r2SCAN+D3(BJ) predicts that C4H12P10S8 in P-1 (P = 2 GPa) has a calculated VBM–CBM gap of 0.63 eV.
HSE06 predicts that Co4Y2Si3P in P4mm (ferromagnetic (001) planes stacked antiferromagnetically) has an average DOS within approximately ±0.2 eV of the Fermi level of 0.239 states/eV per atom, a spin polarization around the Fermi energy of 21.46 %, a maximum spin magnetic moment on a single atom of 0.865 Bohr magnetons and an energy relative to the ferromagnetically initialized state of 0.00 meV per Co atom.
PBEsol gives BaZrTiO5 in C2/c a calculated min. direct gap of 3.512 eV.
vdW-DF-cx predicts that TaCo6Cu in P4/mmm has a magnetic moment per atom of 0.90 Bohr magnetons per atom.
PET-OMat-S (machine-learned potential) predicts that ZnCu4Zr in F-43m has a frequency of the lowest Γ-point optical mode (negative values denote imaginary frequencies) of 93.36 cm⁻¹.
PBEsol predicts that Sn2Cu2Te3 in P21/c has a ΔEf of -0.08 eV atom⁻¹.
r2SCAN+rVV10 gives CoCu2Cl4 in I-42m a magnetic moment per atom of 0.43 Bohr magnetons per atom.
LDA predicts that Zn2BaAs2 in P-3m1 (under biaxial strain of +2% in the (0001) plane) has an E_strain of 6.932 meV per atom and an average of the two in-plane principal stresses (tension taken as positive) of 2.304 GPa.
r2SCAN predicts that Ni2Cu3Pd2 in R3m has a volume of 12.4 A^3/atom.
rev-vdW-DF2 predicts that Ge2HfSe2Te2 in C2/m has an average DOS within approximately ±0.2 eV of the Fermi level of 0.130 states/eV per atom.
PBEsol gives GaBPAs in R3m a hole conductivity effective mass (directional harmonic mean) of 0.218 m_0, a Hill shear modulus of 74.27 GPa, an isotropic Young's modulus in the Voigt–Reuss–Hill (VRH) scheme of 179.5 GPa, an elastic stiffness coefficient c11 of 202.8 GPa and an elastic stiffness coefficient c12 of 49.11 GPa.
HSE06 predicts that W3Sr2O8 in C2/m (under biaxial strain of -2.4% in the (010) plane) (remark: doubtful) has a calculated min. direct gap of 0.221 eV.
MACE-MPA-0 (machine-learned potential) predicts that ZnNiCo2Sc4 in R-3m (+4.5% uniaxial deformation along [1-100]) has an E_strain of 10.74 meV per atom and a σ (uniaxial, tension positive) of 4.673 GPa.
PBEsol gives AlPt2Ti in P4/mmm (under biaxial strain of -3% in the (001) plane) (remark: doubtful) an E_strain of 19.62 meV per atom.
GAM predicts that Pb2HfSrO6 in F-43m has a ΔEf of -1.80 eV atom⁻¹.
PET-MAD-S 1.6 (machine-learned potential) gives Al4In2P5Sb in P3m1 (under biaxial strain of +0.5% in the (10-10) plane) an E_strain of 0.531 meV per atom and an average of the two in-plane principal stresses (tension taken as positive) of 0.693 GPa.